When RbKLa2Se4 (space group C2/m) is calculated with GGA-PBE (remark: doubtful), the electron effective mass m* is 0.67 m0.

We ran r²SCAN on Zn2SnGeO6 (space group R3) (-1.5% biaxial strain in the (0001) plane) and found that its electron effective mass m* is 0.22 m0.

When Ga6P4AsSb (space group Cm) is calculated with r²SCAN, the electron effective mass m* is 0.09 m0.

When GaAl7As4Sb4 (space group Cm) is calculated with MS2, the electron effective mass m* is 0.17 m0.

We ran GLLB-SC on YAgSTe (space group Pmm2) (biaxially strained by -1% in the (001) plane) and found that its electron effective mass m* is 0.44 m0.

When ordered WS1.2Se0.8 (space group Cm) (biaxially strained by -1.6% in the (001) plane) is calculated with r²SCAN+D3(BJ) (remark: doubtful), the electron effective mass m* is 0.54 m0.

When βII-Li3VO4 is calculated with r²SCAN (remark: doubtful), the electron effective mass m* is 7.78 m0.

We ran GGA-PBE on LiAgH2O2 (space group Pma2) and found that its electron effective mass m* is 1.49 m0.

We ran LDA on HfSi4C5 (space group P3m1) and found that its electron effective mass m* is 0.85 m0.

We ran r²SCAN+rVV10 on MoSSe (space group P-6m2) (under uniaxial strain of -0.5% in the [11-20] direction) and found that its electron effective mass m* is 0.64 m0.

We ran PBE+D3 on β-InSe (space group P63/mmc) (-3% biaxial strain in the (0001) plane) and found that its electron effective mass m* is 0.10 m0. In experiments on unstrained InSe (phase not stated), the electron mass is 0.143 m_e.

We ran GGA-PBEsol on InGaAl2N4 (space group Pm) (biaxially strained by +2.4% in the (010) plane) and found that its electron effective mass m* is 0.18 m0.

When ZrSi2O6 (space group C222) (at p = 12 GPa) is calculated with GGA-PBEsol, the electron effective mass m* is 0.73 m0.

We ran r²SCAN on In2Ga2SSe3 (space group P3m1) and found that its electron effective mass m* is 0.13 m0.

We ran GGA-PBE on Ag2GaAlS4 (space group I-4) and found that its electron effective mass m* is 0.19 m0.

When WMoO4 (space group P-6m2) is calculated with r²SCAN+rVV10, the electron effective mass m* is 0.64 m0.

We ran LAK on BaNiF4 (space group Cmc21) (under uniaxial strain of -0.75% in the [100] direction) (remark: doubtful) and found that its electron effective mass m* is 1.93 m0.

We ran r²SCAN on BaPbSn2O6 (space group P4/mmm) (lattice fixed to that of BaPbTi2O6) and found that its electron effective mass m* is 0.30 m0.

We ran GGA-PBE on cubic WO3 (remark: doubtful) and found that its electron effective mass m* is 0.24 m0. Experiment gives WO3 (P21/c) an electron mass of 0.9 m_e (298 K, approximate value).

When Se (space group P3121) is calculated with GGA-PBEsol, the electron effective mass m* is 0.09 m0.

When In2GaAl2N5 (space group Cm) is calculated with LDA, the electron effective mass m* is 0.18 m0.

When Zn2GeSiN4 (space group Pc) (under uniaxial strain of -1% in the [001] direction) is calculated with GGA-PBEsol, the electron effective mass m* is 0.26 m0.

When Li2TaNbO6 (space group P4/m) is calculated with MS2, the electron effective mass m* is 0.46 m0.

When SrPbZr2O6 (space group Pmm2) (at p = 2.5 GPa) is calculated with SCAN (remark: doubtful), the electron effective mass m* is 1.11 m0.

When K6Si2O7 (space group P21/c) (under uniaxial strain of +2.4% in the [010] direction) is calculated with GGA-PBEsol, the electron effective mass m* is 0.47 m0.

When ordered Sn0.25Ge0.75Se (space group Pm) (biaxially strained by +3% in the (001) plane) is calculated with LDA, the electron effective mass m* is 0.27 m0.

We ran r²SCAN+D3(BJ) on HfPtS4 (space group P2/m) (biaxially strained by +1.5% in the (100) plane) and found that its electron effective mass m* is 0.45 m0.

We ran GFN1-xTB (tight binding) on ordered Sn0.2Si0.8C (space group R3m) (+6.75% [1-100]/[0001] shear strain) and found that its electron effective mass m* is 0.69 m0.

When Mg2Cd2ZnHgTe6 (space group C2) (-0.5% biaxial strain in the (100) plane) is calculated with LDA, the electron effective mass m* is 0.08 m0.

We ran GGA-PBEsol on NaKNb2O6 (space group R3) (at 2 GPa) and found that its electron effective mass m* is 0.66 m0.

When K2La2SiC3O12 (space group Pm) (+2.25% biaxial strain in the (001) plane) is calculated with GGA-PBEsol, the electron effective mass m* is 0.97 m0.

When AgBiSeTe (space group R3m) (biaxially strained by +2.4% in the (11-20) plane) is calculated with GGA-PBEsol (remark: doubtful: the k-points may have missed a band edge, or a crossing of bands), the electron effective mass m* is 0.37 m0.